{"compound": "NO adsorbed on Ru(0001) already carrying 2.0 CH₂CHCHCH₂ adsorbates per square nanometre", "system": "lateral cell area: 1.02 nm²", "method": "rev-vdW-DF2", "Bader charge on the adsorbate (net) [e]": -0.77, "adsorption-induced work function change [eV]": 0.34, "highest harmonic wavenumber of the adsorbate [cm⁻¹]": 1326}